Calculated properties

RbPH (space group P1) / BEEF-vdW / formation energy: -0.33 eV atom⁻¹